First-principles data

rhombohedral SnTlI₃ (space group R3̄); GGA-PBEsol; lattice constant a 8.098 Å; lattice constant c 23.01 Å; density 5.365 g/cm³; mean distance to the nearest neighbour 3.182 Å
AgYSi (space group P$\bar{6}$2m); GGA-PBEsol; lattice constant a 6.945 Å; lattice constant c 4.156 Å; density 6.452 g/cm³; mean distance to the nearest neighbour 2.747 Å
AgLaBaS$_{3}$ (space group Cmcm), +1.5% uniaxial strain along [001]; HSE; lattice constant a 4.241 Å; lattice constant b 13.73 Å; lattice constant c 10.96 Å; density 4.998 g/cm³; mean distance to the nearest neighbour 2.702 Å; shortest distance from S to its first shell of neighbours 2.529 Å
Cu$_{2}$SiS$_{3}$ (space group Cmc2$_{1}$), -1% biaxial strain in the (001) plane; HSE; lattice constant a 10.90 Å; lattice constant b 6.360 Å; lattice constant c 6.093 Å; density 3.951 g/cm³; mean distance to the nearest neighbour 2.168 Å; shortest distance from Si to its first shell of neighbours 2.083 Å [measured: Cu2SiS3 (high-temperature form, Cmc21): a = 3.684, c = 6.004 Å (298 K, on the paper's own axes); unstrained Cu2SiS3 (high-temperature form, Cmc21): density = 3.81 g/cm³]
In$_{4}$Se$_{3}$S$_{2}$ (space group C2/m); r²SCAN; lattice constant a 13.39 Å; lattice constant b 3.954 Å; lattice constant c 9.832 Å; density 5.654 g/cm³; mean distance to the nearest neighbour 2.717 Å; β of the conventional cell 121.0 °
TlRbS$_{5}$ (space group Cm); r²SCAN; lattice constant a 10.58 Å; lattice constant b 9.031 Å; lattice constant c 4.503 Å; density 3.647 g/cm³; mean distance to the nearest neighbour 2.374 Å; β of the conventional cell 107.7 °
Zn$_{2}$MgSSe$_{2}$ (space group I$\bar{4}$m2); HSE; lattice constant a 4.012 Å; lattice constant c 17.16 Å; density 4.151 g/cm³; mean distance to the nearest neighbour 2.438 Å
Ga$_{2}$InSb$_{3}$ (space group Cmc2$_{1}$); r²SCAN; lattice constant a 4.424 Å; lattice constant b 22.95 Å; lattice constant c 7.291 Å; density 5.558 g/cm³; mean distance to the nearest neighbour 2.682 Å